First-principles data

* GaAl2BAs4 (R3m), neutral Al-on-As antisite (next to 1 Al and 3 B), 32-atom cell, from the pure elements: SOGGA E_form 1.64 eV
* SnNi9Hf2 (P4/mmm, no. 123), neutral nickel vacancy (V_Ni) (site 1 of 4), supercell of 48 atoms: DFT (PBEsol) DOS within ~0.4 eV of E_F 0.371 states/eV per atom
* BaMgCuAs2 (I-4m2), (100) surface, 4.2 Å film: DFT (PBEsol) surface energy γ 0.70 J/m²
* GaZn3AgS5 (P1, no. 1), gold atom occupying a zinc lattice site (Au_Zn) (site 1 of 6), site fraction 1/12: r2SCAN meta-GGA lattice constant a 6.368 Å, lattice constant b 6.703 Å, c-axis length 10.15 Å, avg. dopant–NN distance (4 neighbors) 2.466 Å, atomic volume change ΔΩ/Ω_0 0.566 %